Calculated properties

## RhI* → Rh* + I* dissociation on Si-terminated RhSi(011) (MnP type, axes b < a < c)
rev-vdW-DF2 results
stretched Rh-I bond length in the TS geometry (bond breaking): 3.85 angstrom
rigid-slab imaginary frequency at the first-order saddle point, given as a positive number: 23 cm⁻¹
total net Bader charge of the adsorbed species in the TS geometry: -0.99 e
zero-point vibrational energy correction to the forward reaction barrier: -0.01 eV